Ba2ZrTiN4 (I-4) | PET-OMAD-S (machine-learned potential) | lowest zone-center optical phonon frequency (negative if imaginary) 91.53 cm-1
NaSrZnBi (F-43m) | vdW-DF2 | Hill-averaged shear modulus G_H 12.17 GPa | VRH-averaged elastic modulus E 30.94 GPa | second-order elastic constant C11 45.19 GPa | second-order elastic constant C12 11.24 GPa | second-order elastic constant C44 9.71 GPa
Li2InAlSeS3 (P1), +1.6% (001) biaxial strain | BEEF-vdW | volume per atom 22.8 A^3/atom
MgGa2Se4 (I-42m), with the lattice vectors of MgAl2Se4 | DFT-r2SCAN | mean nearest-neighbour distance 2.448 angstrom | Ga-site bond length averaged over the 4 nearest neighbours 2.429 angstrom